{"compound": "amorphous InGaZnO4 generated with a cooling rate of 270 K/ps", "system": "O atom (of those within 4 Å) whose 1s level changes most at an O vacancy (charge +2)", "method": "r2SCAN", "remark": "such values missed their lab check; a learned potential made the glass; some sites aren't minima in HSE06; some sites include a lasting rearrangement of the glass", "mean magnitude of the ¹⁷O quadrupolar coupling constant C_Q over 34 sites [MHz]": 3.99, "smallest magnitude of C_Q = e²qQ/h for ¹⁷O among 34 sites [MHz]": 0.88, "largest absolute ¹⁷O NQCC (C_Q) of 34 oxygen sites [MHz]": 7.14, "standard deviation (1σ) of the magnitude of the ¹⁷O quadrupolar coupling constant C_Q over 34 sites [MHz]": 1.76}